DFT-r2SCAN gives the fcc Rh(111) / Al-terminated θ-CuAl2(110) junction (listed bottom to top, 3:1 surface-cell match, strain ≤ 2.6%, close-packed rows parallel) (remark: an idealized interface) a d⊥ between lower Rh and upper CuAl2 of 1.66 Å, a shortest Rh-Al distance between the lower Rh and the upper CuAl2 of 2.40 Å and a shortest Rh-Cu distance between the lower Rh and the upper CuAl2 of 2.67 Å.
dielectric-dependent range-separated hybrid r2SCAN predicts that titanium atom replacing molybdenum in a free-standing 2H-MoS2 monolayer (remark: such values missed their lab check) has a transition level ε(+1/0) measured from the VBM of 0.27 eV, a donor ionization energy (+1/0) of 2.48 eV, an ε(+1/0) − E_vac of -6.38 eV, an acceptor ionization energy (0/-1) of 1.19 eV, a transition level ε(0/-1) measured down from the CBM of 1.56 eV and an ε(0/-1) − E_vac of -5.47 eV.
HSE06 on r2SCAN+rVV10 geometries gives sphalerite-structure AlN:(Zn,Hf) with 4.17 at.% Zn and 4.17 at.% Hf relative to all cations (fully relaxed, single Al44Zn2Hf2N48 SQS) (remark: not checked against measurements) a total energy difference with respect to the wurtzite phase of 65.1 meV per formula unit.
DFT-HSE06 predicts that nitrogen substituting for oxygen in amorphous indium zinc oxide with In:Zn = 2:1 (at an O site with original In–O bond lengths of 2.05, 2.10, 2.20 and 2.34 Å) (remark: a learned potential made the glass; not checked against measurements, and a related check on crystals missed; one site in one model) has a transition level ε(+1/-1) measured from the VBM of 2.17 eV.
transition-state theory on optB88-vdW//r2SCAN+rVV10 gives the reaction Ru(CO)3(tmm·H)* + H2 → Ru(CO)2(tmm·H)(H2)* + CO on amorphous Al2O3 with 7.2 OH per nm², carrying the product of O-H* + Ru(tmm)(CO)3 → O-Ru(CO)3(tmm·H)* (1.11 nm² cell, gas at 10 Pa) (remark: not checked against measurements; one patch of a glass that a learned potential made; the precursor's own reaction is doubtful; the slab has a lower form; with estimated vibrations) an activation energy from the local Arrhenius slope for gaseous product desorption at 250 °C of 0.24 eV and a log10[k_des(product) (s⁻¹)] at 250 °C of 11.1.
rev-vdW-DF2//r2SCAN+rVV10 predicts that CO adsorbed on fluorinated monoclinic HfO2(001), with 7.6 bridging F per nm² (coverage 0.95 per nm², intact) (remark: not checked against measurements; one of several forms of this termination; the surface is metastable, as it has a lower form) has an Ead (negative values indicate attraction to the surface) of -0.54 eV.
PBEsol on HSE06 geometries predicts that a defect pair of a vacant indium site and a gallium antisite on the zinc site (Va(In)–Ga(Zn)) in InGaZnO4 (#10) (Ga and Zn ordered in rows, charge -1, spin 1/2, on the In site with 6 O at a mean 2.19 Å, about Cs symmetry, nucleus: In with 6 O at 2.11 to 2.29 Å, 3.97 Å from the atom with the most spin, mean of 2 alike) has an indium-115 quadrupole coupling constant eQV_zz/h of -133 MHz and a ∫(ρ↑ − ρ↓) dV over the atom's Voronoi cell of 0.000 electrons.
a collision-limit estimate on ωB97M-V//PBE0-D3(BJ) with Lindemann falloff gives the gas-phase reaction P(CH3)3 → P(CH3)2 + CH3 (remark: not checked against measurements) a log10 of the upper limit to the rate constant in s⁻¹ at 300 °C in 100 Pa of N2 of -9.5.
DFT-PBEsol gives the Σ83 (992)[1-10] symmetric tilt grain boundary in bcc Ta (remark: not checked against measurements; may depend on the cell's size) a work of separation (W_sep) of 4.33 J m-2.
rev-vdW-DF2 gives the bimolecular step Ti(CH3CH(CH2)CH3)Br3_ads + H_ads → TiBr3_ads + CH3CH(CH3)CH3_ads on the Al-terminated Al3Ti(110) slab a TS Ti···C distance (bond cleavage) of 2.29 Å, a forming C-H bond distance at the TS of 1.60 Å, a transition-state imaginary-mode wavenumber with immobile slab atoms, sign dropped of 714 1/cm, a net Bader charge of the adsorbate at the transition state of -1.54 e and an E_ZPE(TS) − E_ZPE(IS) of -0.02 eV.
DFT-r2SCAN gives an O atom (bonded to 4 Zn; 3.72 Å from the defect) at interstitial H (charge -1; as a hydroxyl; nearest metals Zn at 2.4 Å, Zn at 2.4 Å, In at 2.6 Å, Zn at 2.7 Å and Zn at 2.7 Å) in amorphous In-Ga-Zn-O (In:Ga:Zn = 1:3:6) (remark: not checked against measurements; a learned potential made the glass; metals trap two of the electrons, and in HSE06 such forms are almost never as stable as charge +1; without the cell's charged background, about 0.2 eV higher per unit of positive charge; with the core hole its sign may differ) an initial-state O 1s core-level shift (CLS) from the mean O binding energy in the defect-free film of -0.06 eV and a defect-induced initial-state shift in the O 1s binding energy of the same atom of -0.22 eV.
LAK on r2SCAN geometries predicts that an In atom (bonded to 6 O; 3.39 Å from the defect) at an O vacancy holding two H (charge 0; as two H on metals; the missing O was bonded to 2 In and 1 Ga; nearest metals Ga at 1.8 Å, In at 2.1 Å, In at 2.4 Å, Ga at 3.4 Å and Zn at 3.5 Å) in amorphous In-Ga-Zn-O (In:Ga:Zn = 3:1:2) (remark: such values missed their lab check, which had only other elements; a learned potential made the glass) has a ¹¹⁵In NQCC (C_Q) of 266 MHz.